DFT results

With MACE-MPA-0 (machine-learned potential), we obtain for tetragonal K3 Nb1 Se9 Ta2 in P4/mmm an energy of formation of -0.8 eV per atom.

Calculations on orthorhombic Hf1 Mo1 N3 Ti1 in Imm2 with DFT-r2SCAN (remark: doubtful: it includes the strain energy of another functional's geometry) yield an energy of formation of -1.4 eV per atom.